Relaxed structures from a DFT study of the reaction O-H* + SnBr4 → O-SnBr3* + HBr (first ligand exchange) on hydroxylated rutile SnO2(110), with 4.7 terminal OH and 4.7 bridging OH per nm²

They can include metastable forms and reference structures, such as a clean host or a free molecule. Learned potentials proposed many of the starting structures, and made any amorphous part.

A slab (Br4H24O108Sn49), relaxed in r2SCAN+rVV10 with the first 90 atoms held:
185
Lattice="11.7086 0 0 4.0184 10.9974 0 0 0 32.5" pbc="T T F"
H 0.828 0.143 6.004
H 3.453 1.976 6.006
H 6.062 3.806 6
H 8.692 5.643 6.003
H 11.317 7.475 6.007
H 13.927 9.304 6.001
O 2.922 1.295 6.444
O 5.537 3.125 6.444
O 8.164 4.962 6.444
O 10.786 6.794 6.445
O 13.402 8.622 6.445
O 4.319 10.459 6.444
H 6.565 1.755 6.693
H 9.187 3.588 6.692
H 11.807 5.422 6.694
H 2.718 7.256 6.695
H 5.341 9.089 6.694
H 7.963 10.921 6.693
O 7.095 1.01 7.107
O 9.716 2.843 7.107
O 12.337 4.676 7.109
O 3.249 6.51 7.108
O 5.871 8.343 7.108
O 8.492 10.176 7.108
O 9.669 0.12 8.24
O 12.29 1.953 8.241
O 3.202 3.786 8.242
O 5.824 5.619 8.24
O 8.445 7.452 8.241
O 11.066 9.284 8.242
Sn 2.659 1.777 8.392
Sn 5.279 3.61 8.392
Sn 7.901 5.443 8.391
Sn 10.522 7.275 8.392
Sn 13.143 9.109 8.392
Sn 4.056 10.942 8.392
Sn 8.5 1.793 8.464
Sn 11.122 3.626 8.466
Sn 2.034 5.459 8.466
Sn 4.655 7.292 8.465
Sn 7.277 9.125 8.466
Sn 9.898 10.958 8.466
O 4.719 1.633 8.638
O 7.339 3.466 8.635
O 9.961 5.299 8.638
O 12.582 7.132 8.639
O 3.494 8.965 8.635
O 6.116 10.798 8.637
O 7.262 0.776 9.745
O 9.883 2.609 9.745
O 12.504 4.442 9.746
O 3.417 6.274 9.745
O 6.038 8.107 9.745
O 8.659 9.94 9.746
O 11.658 0.071 10.449
O 2.571 1.904 10.45
O 5.192 3.738 10.449
O 7.813 5.571 10.449
O 10.434 7.403 10.45
O 13.055 9.236 10.45
Sn 1.314 0.911 11.747
O 5.114 1.058 11.712
Sn 3.936 2.744 11.747
O 7.735 2.891 11.712
Sn 6.556 4.577 11.747
O 10.356 4.724 11.713
Sn 9.178 6.41 11.747
O 12.977 6.557 11.713
Sn 11.799 8.243 11.747
O 3.89 8.39 11.713
Sn 14.42 10.076 11.748
O 6.511 10.223 11.714
Sn 7.173 0.905 11.802
Sn 9.794 2.737 11.802
Sn 12.415 4.57 11.802
Sn 3.328 6.403 11.802
Sn 5.949 8.236 11.802
Sn 8.57 10.069 11.803
O 9.226 0.759 11.857
O 11.847 2.592 11.857
O 2.76 4.425 11.858
O 5.381 6.258 11.858
O 8.002 8.091 11.858
O 10.623 9.924 11.857
O 2.657 1.782 13.054
O 5.278 3.615 13.054
O 7.899 5.448 13.054
O 10.52 7.281 13.055
O 13.141 9.114 13.055
O 4.054 10.947 13.054
O 9.744 2.803 13.847
O 12.368 4.639 13.847
O 3.277 6.47 13.846
O 5.903 8.308 13.846
O 8.522 10.141 13.849
O 7.124 0.972 13.851
O 8.419 7.498 15.048
O 11.039 9.329 15.043
Sn 11.695 0.018 15.097
O 9.64 0.164 15.056
Sn 2.611 1.85 15.106
O 12.268 1.995 15.055
Sn 5.229 3.683 15.101
O 3.177 3.828 15.052
Sn 7.85 5.516 15.096
O 5.795 5.663 15.051
Sn 4.619 7.345 15.145
Sn 10.473 7.35 15.101
Sn 13.091 9.182 15.1
Sn 5.845 0.01 15.155
O 4.667 1.696 15.197
Sn 8.461 1.845 15.162
O 7.286 3.53 15.177
Sn 11.088 3.677 15.151
O 9.91 5.364 15.186
Sn 13.709 5.511 15.158
O 12.531 7.196 15.184
O 3.441 9.03 15.182
Sn 7.248 9.18 15.156
O 6.067 10.863 15.192
O 9.833 2.68 16.443
O 12.457 4.51 16.447
O 5.973 8.204 16.441
O 7.186 0.858 16.466
O 3.368 6.358 16.45
O 8.605 10.034 16.465
O 7.762 5.633 17.143
O 11.628 0.119 17.154
O 2.546 1.956 17.174
O 5.15 3.781 17.162
O 10.389 7.486 17.155
O 13.004 9.304 17.156
O 7.682 2.955 18.214
O 10.315 4.784 18.243
O 12.925 6.611 18.251
O 3.851 8.453 18.275
O 6.497 10.299 18.333
Sn 1.276 0.958 18.436
O 5.044 1.084 18.429
Sn 6.529 4.624 18.432
Sn 9.151 6.443 18.421
Sn 11.774 8.282 18.446
Sn 14.387 10.121 18.432
Sn 7.13 0.985 18.528
Sn 3.908 2.796 18.457
Sn 9.739 2.812 18.499
Sn 12.371 4.632 18.506
Sn 3.277 6.476 18.511
Sn 5.899 8.3 18.485
Sn 8.546 10.096 18.534
O 9.206 0.796 18.638
O 11.808 2.627 18.626
O 2.743 4.474 18.633
O 7.966 8.101 18.568
O 5.358 6.301 18.658
O 10.608 9.969 18.68
O 2.588 1.868 19.78
O 5.305 3.594 19.802
O 7.936 5.397 19.776
O 10.539 7.24 19.784
O 13.198 9.057 19.783
O 4.073 10.923 19.794
H 5.839 2.872 20.247
H 8.475 4.653 20.194
H 11.06 6.506 20.223
H 13.73 8.304 20.199
H 4.592 10.191 20.229
O 6.997 1.613 20.444
O 9.467 3.3 20.438
O 12.119 5.117 20.45
O 5.708 8.866 20.428
O 2.988 6.952 20.452
H 2.883 1.466 20.627
H 7.317 9.604 20.627
O 8.216 10.023 20.595
H 8.861 2.652 20.834
H 11.608 4.437 20.913
H 2.442 6.278 20.882
H 5.466 8.152 21.032
H 6.89 0.89 21.081
Br 11.159 9.851 22.171
Br 7.791 7.531 22.603
Sn 8.734 9.837 22.738
Br 3.398 1.017 22.802
Br 9.026 9.856 25.232

A slab (Br4H24O108Sn49), relaxed in r2SCAN+rVV10 with the first 90 atoms held:
185
Lattice="11.7086 0 0 4.0184 10.9974 0 0 0 32.5" pbc="T T F"
H 0.828 0.143 6.004
H 3.453 1.976 6.006
H 6.062 3.806 6
H 8.692 5.643 6.003
H 11.317 7.475 6.007
H 13.927 9.304 6.001
O 2.922 1.295 6.444
O 5.537 3.125 6.444
O 8.164 4.962 6.444
O 10.786 6.794 6.445
O 13.402 8.622 6.445
O 4.319 10.459 6.444
H 6.565 1.755 6.693
H 9.187 3.588 6.692
H 11.807 5.422 6.694
H 2.718 7.256 6.695
H 5.341 9.089 6.694
H 7.963 10.921 6.693
O 7.095 1.01 7.107
O 9.716 2.843 7.107
O 12.337 4.676 7.109
O 3.249 6.51 7.108
O 5.871 8.343 7.108
O 8.492 10.176 7.108
O 9.669 0.12 8.24
O 12.29 1.953 8.241
O 3.202 3.786 8.242
O 5.824 5.619 8.24
O 8.445 7.452 8.241
O 11.066 9.284 8.242
Sn 2.659 1.777 8.392
Sn 5.279 3.61 8.392
Sn 7.901 5.443 8.391
Sn 10.522 7.275 8.392
Sn 13.143 9.109 8.392
Sn 4.056 10.942 8.392
Sn 8.5 1.793 8.464
Sn 11.122 3.626 8.466
Sn 2.034 5.459 8.466
Sn 4.655 7.292 8.465
Sn 7.277 9.125 8.466
Sn 9.898 10.958 8.466
O 4.719 1.633 8.638
O 7.339 3.466 8.635
O 9.961 5.299 8.638
O 12.582 7.132 8.639
O 3.494 8.965 8.635
O 6.116 10.798 8.637
O 7.262 0.776 9.745
O 9.883 2.609 9.745
O 12.504 4.442 9.746
O 3.417 6.274 9.745
O 6.038 8.107 9.745
O 8.659 9.94 9.746
O 11.658 0.071 10.449
O 2.571 1.904 10.45
O 5.192 3.738 10.449
O 7.813 5.571 10.449
O 10.434 7.403 10.45
O 13.055 9.236 10.45
Sn 1.314 0.911 11.747
O 5.114 1.058 11.712
Sn 3.936 2.744 11.747
O 7.735 2.891 11.712
Sn 6.556 4.577 11.747
O 10.356 4.724 11.713
Sn 9.178 6.41 11.747
O 12.977 6.557 11.713
Sn 11.799 8.243 11.747
O 3.89 8.39 11.713
Sn 14.42 10.076 11.748
O 6.511 10.223 11.714
Sn 7.173 0.905 11.802
Sn 9.794 2.737 11.802
Sn 12.415 4.57 11.802
Sn 3.328 6.403 11.802
Sn 5.949 8.236 11.802
Sn 8.57 10.069 11.803
O 9.226 0.759 11.857
O 11.847 2.592 11.857
O 2.76 4.425 11.858
O 5.381 6.258 11.858
O 8.002 8.091 11.858
O 10.623 9.924 11.857
O 2.657 1.782 13.054
O 5.278 3.615 13.054
O 7.899 5.448 13.054
O 10.52 7.281 13.055
O 13.141 9.114 13.055
O 4.054 10.947 13.054
O 7.125 0.976 13.849
O 12.366 4.636 13.847
O 3.281 6.472 13.847
O 5.898 8.303 13.846
O 8.525 10.141 13.846
O 9.746 2.805 13.851
O 9.642 0.164 15.043
O 11.04 9.331 15.048
Sn 11.694 0.018 15.1
Sn 2.608 1.851 15.097
O 12.261 1.997 15.056
Sn 5.232 3.683 15.106
O 3.181 3.828 15.055
Sn 7.85 5.516 15.101
O 5.798 5.661 15.053
Sn 10.471 7.349 15.096
O 8.416 7.496 15.051
Sn 7.24 9.178 15.145
Sn 13.094 9.183 15.101
Sn 5.852 0.016 15.156
O 4.67 1.698 15.192
Sn 8.466 1.843 15.156
O 7.289 3.529 15.197
Sn 11.082 3.678 15.162
O 9.907 5.363 15.177
Sn 13.709 5.51 15.152
O 12.531 7.197 15.186
Sn 4.622 7.343 15.158
O 3.444 9.029 15.184
O 6.062 10.863 15.182
O 12.454 4.513 16.444
O 3.369 6.343 16.447
O 8.595 10.036 16.44
O 7.208 0.869 16.467
O 9.807 2.691 16.466
O 5.989 8.19 16.45
O 10.383 7.466 17.143
O 11.606 0.138 17.155
O 2.541 1.952 17.153
O 5.166 3.789 17.174
O 7.771 5.614 17.163
O 13.011 9.318 17.155
O 10.303 4.788 18.215
O 12.936 6.617 18.245
O 5.099 1.134 18.332
O 3.838 8.445 18.253
O 6.473 10.286 18.273
Sn 1.282 0.957 18.429
Sn 3.898 2.791 18.435
O 7.666 2.918 18.43
Sn 9.15 6.456 18.432
Sn 11.772 8.276 18.42
Sn 14.395 10.115 18.446
Sn 7.148 0.933 18.537
Sn 9.752 2.818 18.528
Sn 6.528 4.628 18.458
Sn 12.361 4.645 18.5
Sn 3.283 6.466 18.507
Sn 5.898 8.309 18.512
Sn 8.521 10.133 18.485
O 11.828 2.628 18.635
O 2.721 4.461 18.627
O 5.364 6.307 18.636
O 10.587 9.935 18.571
O 9.21 0.804 18.681
O 7.98 8.133 18.658
O 2.676 1.758 19.792
O 5.208 3.703 19.779
O 7.926 5.426 19.803
O 10.556 7.233 19.777
O 13.16 9.073 19.784
O 4.112 10.891 19.782
H 3.197 1.024 20.225
H 11.093 6.491 20.196
H 13.681 8.34 20.223
H 4.643 10.139 20.199
H 8.456 4.704 20.25
O 9.622 3.442 20.444
O 12.09 5.13 20.439
O 8.325 10.699 20.426
O 3.031 6.951 20.45
O 5.614 8.785 20.452
H 5.927 0.434 20.636
O 6.82 0.865 20.599
H 5.51 3.304 20.625
H 11.481 4.484 20.833
H 2.524 6.27 20.914
H 5.068 8.112 20.885
H 8.071 9.988 21.029
H 9.528 2.717 21.081
Br 9.777 0.675 22.163
Br 10.39 9.414 22.647
Sn 7.358 0.705 22.744
Br 6.104 2.919 22.788
Br 7.661 0.748 25.238

A slab (Br4H24O108Sn49), relaxed in r2SCAN+rVV10 with the first 90 atoms held:
185
Lattice="11.7086 0 0 4.0184 10.9974 0 0 0 32.5" pbc="T T F"
H 0.828 0.143 6.004
H 3.453 1.976 6.006
H 6.062 3.806 6
H 8.692 5.643 6.003
H 11.317 7.475 6.007
H 13.927 9.304 6.001
O 2.922 1.295 6.444
O 5.537 3.125 6.444
O 8.164 4.962 6.444
O 10.786 6.794 6.445
O 13.402 8.622 6.445
O 4.319 10.459 6.444
H 6.565 1.755 6.693
H 9.187 3.588 6.692
H 11.807 5.422 6.694
H 2.718 7.256 6.695
H 5.341 9.089 6.694
H 7.963 10.921 6.693
O 7.095 1.01 7.107
O 9.716 2.843 7.107
O 12.337 4.676 7.109
O 3.249 6.51 7.108
O 5.871 8.343 7.108
O 8.492 10.176 7.108
O 9.669 0.12 8.24
O 12.29 1.953 8.241
O 3.202 3.786 8.242
O 5.824 5.619 8.24
O 8.445 7.452 8.241
O 11.066 9.284 8.242
Sn 2.659 1.777 8.392
Sn 5.279 3.61 8.392
Sn 7.901 5.443 8.391
Sn 10.522 7.275 8.392
Sn 13.143 9.109 8.392
Sn 4.056 10.942 8.392
Sn 8.5 1.793 8.464
Sn 11.122 3.626 8.466
Sn 2.034 5.459 8.466
Sn 4.655 7.292 8.465
Sn 7.277 9.125 8.466
Sn 9.898 10.958 8.466
O 4.719 1.633 8.638
O 7.339 3.466 8.635
O 9.961 5.299 8.638
O 12.582 7.132 8.639
O 3.494 8.965 8.635
O 6.116 10.798 8.637
O 7.262 0.776 9.745
O 9.883 2.609 9.745
O 12.504 4.442 9.746
O 3.417 6.274 9.745
O 6.038 8.107 9.745
O 8.659 9.94 9.746
O 11.658 0.071 10.449
O 2.571 1.904 10.45
O 5.192 3.738 10.449
O 7.813 5.571 10.449
O 10.434 7.403 10.45
O 13.055 9.236 10.45
Sn 1.314 0.911 11.747
O 5.114 1.058 11.712
Sn 3.936 2.744 11.747
O 7.735 2.891 11.712
Sn 6.556 4.577 11.747
O 10.356 4.724 11.713
Sn 9.178 6.41 11.747
O 12.977 6.557 11.713
Sn 11.799 8.243 11.747
O 3.89 8.39 11.713
Sn 14.42 10.076 11.748
O 6.511 10.223 11.714
Sn 7.173 0.905 11.802
Sn 9.794 2.737 11.802
Sn 12.415 4.57 11.802
Sn 3.328 6.403 11.802
Sn 5.949 8.236 11.802
Sn 8.57 10.069 11.803
O 9.226 0.759 11.857
O 11.847 2.592 11.857
O 2.76 4.425 11.858
O 5.381 6.258 11.858
O 8.002 8.091 11.858
O 10.623 9.924 11.857
O 2.657 1.782 13.054
O 5.278 3.615 13.054
O 7.899 5.448 13.054
O 10.52 7.281 13.055
O 13.141 9.114 13.055
O 4.054 10.947 13.054
O 7.123 0.977 13.847
O 9.744 2.809 13.848
O 12.365 4.642 13.848
O 3.277 6.474 13.848
O 5.899 8.308 13.848
O 8.518 10.14 13.848
O 9.641 0.166 15.044
O 12.263 1.998 15.042
O 3.174 3.831 15.045
O 5.798 5.664 15.044
O 8.417 7.496 15.043
O 11.038 9.329 15.044
Sn 11.695 0.02 15.101
Sn 2.606 1.853 15.1
Sn 5.228 3.686 15.098
Sn 7.85 5.519 15.102
Sn 10.47 7.351 15.101
Sn 13.091 9.185 15.1
Sn 5.843 0.013 15.151
O 4.665 1.699 15.189
Sn 8.467 1.847 15.156
O 7.288 3.532 15.188
Sn 11.087 3.678 15.154
O 9.908 5.364 15.193
Sn 13.707 5.512 15.156
O 12.529 7.198 15.189
Sn 4.621 7.345 15.154
O 3.442 9.031 15.19
Sn 7.241 9.177 15.157
O 6.063 10.863 15.19
O 7.208 0.849 16.446
O 9.833 2.687 16.456
O 12.448 4.517 16.453
O 3.367 6.35 16.45
O 5.986 8.182 16.453
O 8.609 10.015 16.453
O 11.607 0.151 17.157
O 2.517 1.979 17.156
O 5.142 3.813 17.152
O 7.766 5.646 17.161
O 10.379 7.474 17.159
O 13.003 9.309 17.154
O 12.925 6.621 18.245
O 5.063 1.12 18.263
O 7.682 2.954 18.25
O 10.307 4.783 18.3
O 3.84 8.453 18.263
O 6.46 10.285 18.265
Sn 1.282 0.962 18.44
Sn 3.904 2.795 18.429
Sn 6.523 4.626 18.434
Sn 9.145 6.458 18.446
Sn 11.765 8.291 18.432
Sn 14.386 10.124 18.434
Sn 7.12 0.978 18.498
Sn 9.745 2.802 18.517
Sn 12.368 4.646 18.511
Sn 3.277 6.476 18.506
Sn 5.898 8.31 18.512
Sn 8.519 10.141 18.512
O 9.193 0.792 18.643
O 2.736 4.467 18.648
O 11.824 2.639 18.677
O 5.355 6.302 18.664
O 7.975 8.132 18.668
O 10.598 9.968 18.668
O 2.697 1.743 19.792
O 5.302 3.582 19.79
O 7.927 5.404 19.802
O 10.55 7.248 19.798
O 13.172 9.064 19.79
O 4.083 10.91 19.79
H 3.229 0.992 20.201
H 5.834 2.837 20.204
H 8.448 4.661 20.223
H 11.082 6.508 20.219
H 13.709 8.312 20.195
H 4.612 10.167 20.211
O 6.873 1.503 20.442
O 9.42 3.189 20.473
O 12.166 5.188 20.452
O 2.998 6.957 20.452
O 5.636 8.8 20.461
O 8.25 10.628 20.458
H 8.743 2.561 20.78
H 6.411 0.814 20.939
H 2.429 6.29 20.866
H 5.109 8.125 20.91
H 7.709 9.954 20.894
H 11.808 4.473 20.997
Br 9.327 0.029 22.421
Br 12.559 2.38 22.454
Sn 10.434 1.88 23.582
Br 8.993 3.859 23.744
Br 10.958 1.154 25.869

A slab (Br4H24O108Sn49), relaxed in r2SCAN+rVV10 with the first 90 atoms held:
185
Lattice="11.7086 0 0 4.0184 10.9974 0 0 0 32.5" pbc="T T F"
H 0.828 0.143 6.003
H 3.453 1.976 6.006
H 6.062 3.806 6
H 8.692 5.643 6.003
H 11.317 7.475 6.007
H 13.927 9.304 6.001
O 2.922 1.295 6.444
O 5.537 3.125 6.444
O 8.164 4.962 6.444
O 10.786 6.794 6.445
O 13.402 8.622 6.445
O 4.319 10.459 6.444
H 6.565 1.755 6.693
H 9.187 3.588 6.692
H 11.807 5.422 6.694
H 2.718 7.256 6.695
H 5.341 9.089 6.694
H 7.963 10.921 6.693
O 7.095 1.01 7.107
O 9.716 2.843 7.107
O 12.337 4.676 7.109
O 3.249 6.51 7.108
O 5.871 8.343 7.108
O 8.492 10.176 7.108
O 9.669 0.12 8.24
O 12.29 1.953 8.241
O 3.202 3.786 8.242
O 5.824 5.618 8.24
O 8.445 7.452 8.241
O 11.066 9.284 8.242
Sn 2.659 1.777 8.392
Sn 5.279 3.61 8.392
Sn 7.901 5.443 8.391
Sn 10.522 7.275 8.392
Sn 13.143 9.109 8.392
Sn 4.056 10.942 8.392
Sn 8.5 1.793 8.464
Sn 11.122 3.626 8.466
Sn 2.034 5.459 8.466
Sn 4.655 7.292 8.465
Sn 7.277 9.125 8.466
Sn 9.898 10.958 8.466
O 4.719 1.633 8.638
O 7.339 3.466 8.635
O 9.961 5.299 8.638
O 12.582 7.132 8.638
O 3.494 8.965 8.635
O 6.116 10.798 8.637
O 7.262 0.776 9.745
O 9.883 2.609 9.745
O 12.504 4.442 9.746
O 3.417 6.274 9.746
O 6.038 8.107 9.745
O 8.659 9.94 9.746
O 11.658 0.071 10.449
O 5.192 3.738 10.449
O 7.813 5.57 10.449
O 2.571 1.904 10.45
O 10.434 7.403 10.45
O 13.056 9.236 10.45
Sn 1.314 0.911 11.747
O 5.114 1.058 11.712
Sn 3.936 2.744 11.747
O 7.735 2.891 11.712
Sn 6.556 4.577 11.747
O 10.356 4.724 11.713
Sn 9.178 6.41 11.747
O 12.977 6.557 11.713
Sn 11.799 8.243 11.747
O 3.89 8.39 11.713
Sn 14.42 10.076 11.748
O 6.511 10.223 11.714
Sn 7.173 0.904 11.802
Sn 9.794 2.737 11.802
Sn 12.415 4.57 11.802
Sn 3.328 6.403 11.802
Sn 5.949 8.236 11.802
Sn 8.57 10.069 11.802
O 9.226 0.759 11.857
O 11.847 2.592 11.857
O 2.76 4.425 11.858
O 5.381 6.258 11.858
O 8.002 8.091 11.858
O 10.623 9.924 11.857
O 2.657 1.782 13.054
O 5.278 3.615 13.054
O 7.899 5.448 13.054
O 10.52 7.28 13.054
O 13.141 9.114 13.054
O 4.054 10.947 13.054
O 7.123 0.976 13.848
O 9.744 2.809 13.848
O 12.365 4.641 13.847
O 3.278 6.475 13.848
O 5.898 8.307 13.847
O 8.521 10.141 13.847
O 9.642 0.164 15.042
O 12.262 1.997 15.045
O 3.177 3.831 15.045
O 5.797 5.663 15.044
O 8.417 7.495 15.044
O 11.039 9.33 15.044
Sn 11.694 0.019 15.1
Sn 2.608 1.853 15.098
Sn 5.23 3.685 15.102
Sn 7.849 5.517 15.101
Sn 10.471 7.351 15.099
Sn 13.092 9.184 15.101
Sn 5.846 0.014 15.156
O 4.668 1.699 15.188
Sn 8.466 1.845 15.154
O 7.288 3.531 15.193
Sn 11.086 3.679 15.156
O 9.908 5.364 15.188
Sn 13.709 5.512 15.153
O 12.53 7.197 15.19
Sn 4.621 7.344 15.156
O 3.443 9.03 15.189
Sn 7.241 9.177 15.151
O 6.063 10.863 15.189
O 12.455 4.516 16.449
O 8.606 10.013 16.446
O 7.213 0.853 16.456
O 9.828 2.682 16.453
O 3.366 6.349 16.453
O 5.988 8.181 16.453
O 11.604 0.145 17.155
O 2.522 1.979 17.152
O 5.146 3.812 17.16
O 7.759 5.64 17.158
O 10.383 7.476 17.154
O 13.005 9.314 17.157
O 10.305 4.787 18.245
O 5.061 1.12 18.251
O 7.686 2.949 18.298
O 12.928 6.619 18.264
O 3.84 8.452 18.264
O 6.461 10.283 18.262
Sn 1.283 0.961 18.429
Sn 3.903 2.793 18.434
Sn 6.525 4.624 18.445
Sn 9.145 6.457 18.432
Sn 11.766 8.29 18.435
Sn 14.388 10.125 18.44
Sn 7.124 0.968 18.517
Sn 9.747 2.812 18.51
Sn 12.365 4.642 18.506
Sn 3.278 6.475 18.511
Sn 5.899 8.307 18.511
Sn 8.518 10.142 18.498
O 11.824 2.633 18.647
O 10.591 9.956 18.644
O 9.203 0.805 18.677
O 2.735 4.467 18.661
O 5.355 6.298 18.665
O 7.978 8.134 18.667
O 2.682 1.749 19.79
O 5.307 3.572 19.801
O 7.93 5.414 19.797
O 10.552 7.231 19.791
O 13.172 9.074 19.79
O 4.096 10.907 19.791
H 3.212 1.003 20.203
H 5.828 2.828 20.223
H 8.462 4.675 20.219
H 11.088 6.48 20.197
H 13.699 8.331 20.212
H 4.628 10.157 20.201
O 8.267 10.664 20.441
O 6.801 1.359 20.473
O 9.544 3.353 20.451
O 12.088 5.119 20.452
O 3.021 6.961 20.459
O 5.631 8.794 20.458
H 6.127 0.73 20.784
H 11.518 4.452 20.863
H 2.504 6.279 20.91
H 5.093 8.12 20.896
H 7.798 9.975 20.932
H 9.181 2.64 20.994
Br 10.711 9.226 22.436
Br 9.949 0.548 22.459
Sn 7.826 0.065 23.597
Br 6.403 2.057 23.759
Br 12.371 10.33 25.88

A slab (Br3H23O108Sn49), relaxed in r2SCAN+rVV10 with the first 90 atoms held:
183
Lattice="11.7086 0 0 4.0184 10.9974 0 0 0 32.5" pbc="T T F"
H 0.828 0.143 6.004
H 3.453 1.976 6.006
H 6.062 3.806 6
H 8.692 5.643 6.003
H 11.317 7.475 6.007
H 13.927 9.304 6.001
O 2.922 1.295 6.444
O 5.537 3.125 6.444
O 8.164 4.962 6.444
O 10.786 6.794 6.445
O 13.402 8.622 6.445
O 4.319 10.459 6.444
H 6.565 1.755 6.693
H 9.187 3.588 6.692
H 11.807 5.422 6.694
H 2.718 7.256 6.695
H 5.341 9.089 6.694
H 7.963 10.921 6.693
O 7.095 1.01 7.107
O 9.716 2.843 7.107
O 12.337 4.676 7.109
O 3.249 6.51 7.108
O 5.871 8.343 7.108
O 8.492 10.176 7.108
O 9.669 0.12 8.24
O 12.29 1.953 8.241
O 3.202 3.786 8.242
O 5.824 5.619 8.24
O 8.445 7.452 8.241
O 11.066 9.284 8.242
Sn 2.659 1.777 8.392
Sn 5.279 3.61 8.392
Sn 7.901 5.443 8.391
Sn 10.522 7.275 8.392
Sn 13.143 9.109 8.392
Sn 4.056 10.942 8.392
Sn 8.5 1.793 8.464
Sn 11.122 3.626 8.466
Sn 2.034 5.459 8.466
Sn 4.655 7.292 8.465
Sn 7.277 9.125 8.466
Sn 9.898 10.958 8.466
O 4.719 1.633 8.638
O 7.339 3.466 8.635
O 9.961 5.299 8.638
O 12.582 7.132 8.639
O 3.494 8.965 8.635
O 6.116 10.798 8.637
O 7.262 0.776 9.745
O 9.883 2.609 9.745
O 12.504 4.442 9.746
O 3.417 6.274 9.745
O 6.038 8.107 9.745
O 8.659 9.94 9.746
O 11.658 0.071 10.449
O 2.571 1.904 10.45
O 5.192 3.738 10.449
O 7.813 5.571 10.449
O 10.434 7.403 10.45
O 13.055 9.236 10.45
Sn 1.314 0.911 11.747
O 5.114 1.058 11.712
Sn 3.936 2.744 11.747
O 7.735 2.891 11.712
Sn 6.556 4.577 11.747
O 10.356 4.724 11.713
Sn 9.178 6.41 11.747
O 12.977 6.557 11.713
Sn 11.799 8.243 11.747
O 3.89 8.39 11.713
Sn 14.42 10.076 11.748
O 6.511 10.223 11.714
Sn 7.173 0.905 11.802
Sn 9.794 2.737 11.802
Sn 12.415 4.57 11.802
Sn 3.328 6.403 11.802
Sn 5.949 8.236 11.802
Sn 8.57 10.069 11.803
O 9.226 0.759 11.857
O 11.847 2.592 11.857
O 2.76 4.425 11.858
O 5.381 6.258 11.858
O 8.002 8.091 11.858
O 10.623 9.924 11.857
O 2.657 1.782 13.054
O 5.278 3.615 13.054
O 7.899 5.448 13.054
O 10.52 7.281 13.055
O 13.141 9.114 13.055
O 4.054 10.947 13.054
O 7.124 0.972 13.849
O 9.748 2.806 13.849
O 12.363 4.639 13.85
O 3.276 6.475 13.844
O 5.901 8.308 13.846
O 8.523 10.139 13.848
O 12.264 2 15.049
O 3.174 3.829 15.042
O 5.797 5.665 15.043
O 8.419 7.496 15.049
Sn 11.696 0.02 15.098
O 9.642 0.162 15.055
Sn 2.609 1.851 15.1
Sn 5.229 3.684 15.098
Sn 7.851 5.517 15.1
Sn 13.707 5.508 15.148
Sn 4.621 7.345 15.146
Sn 10.471 7.349 15.102
Sn 13.091 9.183 15.104
O 11.039 9.326 15.052
Sn 5.843 0.011 15.161
O 4.666 1.697 15.186
Sn 8.467 1.846 15.156
O 7.288 3.531 15.187
Sn 11.088 3.681 15.162
O 9.91 5.364 15.185
O 12.531 7.197 15.195
O 3.441 9.03 15.19
Sn 7.244 9.178 15.154
O 6.064 10.863 15.185
O 3.36 6.35 16.441
O 5.978 8.188 16.448
O 7.212 0.848 16.451
O 9.832 2.69 16.453
O 12.45 4.539 16.464
O 8.6 10.013 16.456
O 5.139 3.808 17.148
O 11.62 0.139 17.153
O 2.52 1.976 17.155
O 7.773 5.637 17.154
O 10.397 7.456 17.163
O 13.005 9.294 17.168
O 5.063 1.111 18.252
O 7.688 2.946 18.256
O 10.313 4.789 18.274
O 3.815 8.44 18.269
O 6.453 10.277 18.28
Sn 1.285 0.963 18.441
Sn 3.909 2.784 18.432
Sn 6.532 4.612 18.427
Sn 9.144 6.455 18.446
O 12.963 6.635 18.361
Sn 11.759 8.288 18.446
Sn 14.389 10.133 18.424
Sn 7.125 0.967 18.509
Sn 9.745 2.813 18.513
Sn 12.372 4.641 18.528
Sn 3.301 6.462 18.489
Sn 5.893 8.3 18.5
Sn 8.513 10.138 18.523
O 9.207 0.81 18.632
O 5.368 6.288 18.618
O 10.585 9.956 18.64
O 11.825 2.633 18.656
O 2.742 4.466 18.656
O 7.971 8.128 18.666
O 2.689 1.744 19.792
O 5.315 3.561 19.772
O 7.92 5.412 19.794
O 10.552 7.24 19.804
O 13.093 9.202 19.781
O 4.075 10.914 19.79
H 3.217 1.005 20.223
H 5.843 2.824 20.204
H 8.444 4.674 20.227
H 11.078 6.496 20.225
H 4.593 10.17 20.207
O 5.543 8.693 20.426
O 6.864 1.448 20.452
O 9.486 3.297 20.457
O 12.123 5.114 20.474
O 3.28 6.795 20.525
O 8.29 10.658 20.463
H 13.464 8.757 20.565
H 6.318 0.777 20.888
H 8.98 2.613 20.917
H 11.611 4.429 20.928
H 2.741 6.129 20.981
H 7.858 9.98 21.004
Sn 4.836 7.678 21.944
Br 5.152 5.326 22.655
Br 14.54 8.888 22.842
Br 6.612 8.698 23.427
